compound & case & functional & remark & result \\
\hline
Si₃H₈* dissociation into SiH₃SiH₂SiH₂* and H* on Si-terminated Mo₃Si(110) with 14.8 preadsorbed F atoms per nm² & supercell area of 1.35 nm² & optB88-vdW//rev-vdW-DF2 & the same calculation in rev-vdW-DF2 missed its lab check on clean surfaces' barriers; the surface itself rearranges; the layer rearranges into a lower form than its reference; the layer has a lower arrangement that the search missed; counts from the reactant's rearranged layer; the top may be too high, as its layer is in a higher form than the reactant's; may include a further rebuilding of the surface & E_a of the reverse step, with the products adsorbed apart as the reference 0.89 eV \\
N₂O* → NO* + N* on Ru(0001) with 3.1 Me-amd per nm² & 1.59 nm² cell, Me-amd: N,N'-dimethylacetamidinate & rev-vdW-DF2 & this method missed its lab check on clean surfaces' barriers; the layer rearranges into a higher form than its reference, and a lower one may exist & E_a of the reverse step, with the products adsorbed apart as the reference 2.49 eV \\
the reaction BH3* → BH2* + H* on Rh(211) precovered with 1.7 acac per nm² & 1.78 nm² cell, acac: acetylacetonate & rev-vdW-DF2 & this method missed its lab check on clean surfaces' barriers; an adsorbed state may be short-lived & E_a of the reverse step, with the products adsorbed apart as the reference 0.48 eV \\
SiH₃CH₃* → CH₃* + SiH₃* on tetragonal WSi₂(112) (Si-terminated) with 4.0 N(CH₃)₂/nm² preadsorbed & supercell area of 1.24 nm² & RPBE//rev-vdW-DF2 & the barrier may be too low, as DFT didn't follow the whole path & E_a of the reverse step, with the products adsorbed apart as the reference 1.84 eV; E_a,app (from the gas-phase reactant) 2.36 eV \\
dissociation of adsorbed SiH₃CH₃ into adsorbed CH₃ and SiH₃ on Ni/Si-terminated NiSi(111) with 0.6 1,4-diisopropyl-1,4-diazabutadiene (iPr-dad) per nm² already adsorbed & 1.54 nm² cell, iPr-dad: 1,4-diisopropyl-1,4-diazabutadiene & optB88-vdW//rev-vdW-DF2 & the same calculation in rev-vdW-DF2 missed its lab check on clean surfaces' barriers; a lower path, on which other bonds change too, may exist & E_a of the reverse step, with the products adsorbed apart as the reference 2.96 eV; E_a,app (from the gas-phase reactant) 1.31 eV \\
reaction Si3H8* → SiH3SiH2SiH2* + H* on Si-terminated MnP-type RhSi(011) (axes b < a < c) precovered with 4.4 CH2CHCH2 per nm² & supercell area of 1.58 nm² & RPBE//rev-vdW-DF2 & a bond is so stretched that an adsorbate may be little more than its pieces; the layer rearranges into a higher form than its reference, and a lower one may exist & E_a of the reverse step, with the products adsorbed apart as the reference 2.62 eV \\
adsorbed HI splitting into H* and I* on the Al/Ni-terminated NiAl (110) facet precovered with 7.5 I per nm² & supercell area of 0.94 nm² & rev-vdW-DF2 & this method missed its lab check on clean surfaces' barriers; the layer rearranges into a higher form than its reference, and a lower one may exist; the barrier may be too high, as the path starts above the reactants' lowest state & E_a of the reverse step, with the products adsorbed apart as the reference 0.80 eV \\
N₂O(ad) → N₂(ad) + O(ad) on Cp/Mo(110) (Cp precoverage 2.3 × 10¹⁴ cm⁻²) & supercell area of 1.75 nm² & RPBE//rev-vdW-DF2 & - & E_a of the reverse step, with the products adsorbed apart as the reference 2.73 eV; E_a,app (from the gas-phase reactant) -1.91 eV \\
the reaction SiH2Cl2* → SiHCl2* + H* on Si-terminated CoSi2(111) precovered with 5.4 Co per nm² & 1.12 nm² cell & r2SCAN+rVV10//rev-vdW-DF2 & the same calculation in rev-vdW-DF2 missed its lab check on clean surfaces' barriers; may include the slab's own magnetism & E_a of the reverse step, with the products adsorbed apart as the reference 0.28 eV; E_a,app (from the gas-phase reactant) -2.44 eV \\
reaction RuCl4* + Si* → RuCl3* + SiCl* on Ru/Si-terminated CsCl-type RuSi(110) precovered with 14.4 Si per nm² & supercell area of 0.97 nm² & rev-vdW-DF2 & this method missed its lab check on clean surfaces' barriers; the surface itself rearranges; the layer rearranges into a higher form than its reference, and a lower one may exist; an adsorbed state may be short-lived; only an estimate, as no saddle converged & E_a of the reverse step, with the products adsorbed apart as the reference 4.60 eV \\
the reaction N(CH3)2* → CH3NCH2* + H* on Si-terminated NbSi2(10-12) precovered with 13.7 Si per nm² & 1.53 nm² cell & RPBE//rev-vdW-DF2 & the surface itself rearranges; the layer rearranges into a lower form than its reference; the layer has a lower arrangement that the search missed & E_a of the reverse step, with the products adsorbed apart as the reference 1.00 eV \\
the reaction SiH3Cl* → SiH2Cl* + H* on Co/Si-terminated CoSi(100) precovered with 1.9 (EtCp) per nm² & 1.56 nm² cell & RPBE//rev-vdW-DF2 & - & E_a of the reverse step, with the products adsorbed apart as the reference 0.41 eV; E_a,app (from the gas-phase reactant) -0.25 eV \\
N₂H₄* → 2 NH₂* on acac-precovered Ir(111) (3.1 acac/nm²) & 1.61 nm² cell, acac: acetylacetonate & RPBE//rev-vdW-DF2 & the layer rearranges into a lower form than its reference; the layer has a lower arrangement that the search missed; the search may have missed a lower arrangement of the layer & E_a of the reverse step, with the products adsorbed apart as the reference 0.86 eV \\
reaction SiH3CH3* → CH3* + SiH3* on Si-terminated TaSi2(10-12) precovered with 7.9 CH3 per nm² & supercell area of 1.53 nm² & RPBE//rev-vdW-DF2 & the surface itself rearranges; the layer rearranges into a higher form than its reference, and a lower one may exist; the layer has a lower arrangement that the search missed; the barrier may be too high, as the path starts above the reactants' lowest state; counts from the reactant's rearranged layer; the top may be too high, as its layer is in a higher form than the reactant's; further bonds break past the saddle & E_a of the reverse step, with the products adsorbed apart as the reference 1.72 eV \\
surface reaction Si₃H₈* → SiH₃SiH₂* + SiH₃* over Si-terminated tetragonal MoSi₂(112) pre-covered by 5.6 I atoms per square nanometre & supercell area of 1.24 nm² & optB88-vdW//rev-vdW-DF2 & the same calculation in rev-vdW-DF2 missed its lab check on clean surfaces' barriers; the surface itself rearranges; the layer rearranges into a higher form than its reference, and a lower one may exist; the barrier may be far too high, as the path may not begin at the reactant's lowest pose; the search may have missed a lower arrangement of the layer; only an estimate, as no saddle converged & E_a of the reverse step, with the products adsorbed apart as the reference 2.34 eV \\
AlH(CH₃)₂_ad → AlH(CH₃)_ad + CH₃_ad on Cl-precovered Al₃Ti(110) (Al-term., 10.0 Cl_ad/nm²) & supercell area of 1.4 nm² & r2SCAN+rVV10//rev-vdW-DF2 & the same calculation in rev-vdW-DF2 missed its lab check on clean surfaces' barriers; the surface itself rearranges; the layer rearranges into a lower form than its reference; an adsorbed state may be short-lived; the layer has a lower arrangement that the search missed; may include a further rebuilding of the surface; only an estimate, as no saddle converged; the top lies below the separated reactants or products & E_a of the reverse step, with the products adsorbed apart as the reference -0.07 eV \\
the reaction CNH* → CN* + H* on Si-terminated IrSi(011) (axes b < a < c) precovered with 15.3 Si per nm² & 1.57 nm² cell & RPBE//rev-vdW-DF2 & the surface itself rearranges; the barrier may be far too high, as the path may not begin at the reactant's lowest pose; the layer is metastable & E_a of the reverse step, with the products adsorbed apart as the reference 1.52 eV \\
the reaction TaCl* → Ta* + Cl* on Al-terminated Al3Ta(110) precovered with 17.2 Al per nm² & 1.4 nm² cell & optB88-vdW//rev-vdW-DF2 & the same calculation in rev-vdW-DF2 missed its lab check on clean surfaces' barriers; the surface itself rearranges; an adsorbed state may be short-lived; a lower path, on which other bonds change too, may exist & E_a of the reverse step, with the products adsorbed apart as the reference 0.22 eV \\
dissociation of adsorbed SiHCl₃ into adsorbed SiHCl₂ and Cl on the Si-terminated C54-TiSi₂(111) surface precovered with 3.7 N(CH₃)₂/nm² & supercell area of 1.36 nm² & RPBE//rev-vdW-DF2 & the layer rearranges into a higher form than its reference, and a lower one may exist; the barrier may be too high, as the path starts above the reactants' lowest state; the surface itself rearranges; only an estimate, as no saddle converged & E_a of the reverse step, with the products adsorbed apart as the reference 1.81 eV \\
the reaction Rh(CH2CHCH2)(CO)2* → Rh(CH2CHCH2)(CO)* + CO* on Al/Rh-terminated RhAl(110) precovered with 4.0 Al(CH3) per nm² & 1.01 nm² cell & rev-vdW-DF2 & this method missed its lab check on clean surfaces' barriers & E_a of the reverse step, with the products adsorbed apart as the reference 0.90 eV; E_a,app (from the gas-phase reactant) -2.45 eV; TS energy shift, covered minus clean surface, gas-referenced 0.23 eV \\
SiH₂I₂(ads) → SiH₂I(ads) + I(ads) on Si-terminated PtSi(011), axes b < a < c, at an Si precoverage of 15.8 nm⁻² & supercell area of 1.58 nm² & rev-vdW-DF2 & this method missed its lab check on clean surfaces' barriers; the surface itself rearranges; the layer rearranges into a lower form than its reference; the search may have missed a lower arrangement of the layer & E_a of the reverse step, with the products adsorbed apart as the reference 1.61 eV \\